* YPtAl2 intermetallic (Pnma): r2SCAN nearest-neighbour Pt–Al distance 2.54 angstrom, nearest-neighbour Y–Pt distance 2.91 angstrom
* vanadium palladium antimonide (VPd9Sb2) (P4/mmm): r2SCAN V 3d orbital occupancy per atom 3.6, centre of gravity of the occupied V 3d states with respect to the Fermi energy -1.87 eV, Pd 4d orbital occupancy per atom 9.3, centre of gravity of the occupied Pd 4d states with respect to the Fermi energy -3.10 eV, Sb 5s orbital occupancy per atom 1.6, centre of gravity of the occupied Sb 5s states with respect to the Fermi energy -10.07 eV
* SrPtN (P42/mmc): r2SCAN (ρλ)_max (worst transport axis) 302 ×10⁻¹⁶ Ω m²
* SrMgAgGa2 (Imm2): r2SCAN 450 nm reflectance 56 %, 550 nm reflectance 60 %, 633 nm reflectance 49 %, 650 nm reflectance 49 %